Computed values

formula  symmetry  system  functional  result  observed
Nb2Cu  P4/mmm, tetragonal  lattice parameters set to Ga2Cu values  PET-OMat-S (machine-learned potential)  Voigt–Reuss–Hill shear modulus 37.29 GPa; Hill Young's modulus EH 105.4 GPa; elastic tensor component C11 262.4 GPa; elastic tensor component C12 153.5 GPa; elastic tensor component C13 186.9 GPa; elastic tensor component C33 229.1 GPa  -
GaP  F-43m, cubic  lattice parameters set to InP values  GGA-PBE  Voigt–Reuss–Hill shear modulus 32.65 GPa; Hill Young's modulus EH 61.88 GPa; elastic tensor component C11 58.48 GPa; elastic tensor component C12 -1.23 GPa; elastic tensor component C44 34.66 GPa; aggregate compressional wave velocity VP 4.436 km s⁻¹  unstrained GaP (zincblende, F-43m): shear modulus = 58 GPa (isotropic polycrystal average), Young's modulus = 142.9 GPa (isotropic polycrystal average)
HfCo2  Fd-3m, cubic  -  CHGNet 0.3.0 (machine-learned potential)  Voigt–Reuss–Hill shear modulus 33.60 GPa; Hill Young's modulus EH 94.52 GPa; elastic tensor component C11 215.3 GPa; elastic tensor component C12 145.5 GPa; elastic tensor component C44 32.74 GPa; polycrystalline Poisson's ratio ν (Hill average) 0.407  C11 = 256 GPa
In3P2As  P3m1, trigonal  -  GGA-PBE  Voigt–Reuss–Hill shear modulus 28.16 GPa; Hill Young's modulus EH 72.02 GPa; elastic tensor component C11 97.63 GPa; elastic tensor component C12 36.90 GPa; elastic tensor component C13 28.76 GPa; elastic tensor component C33 104.2 GPa  -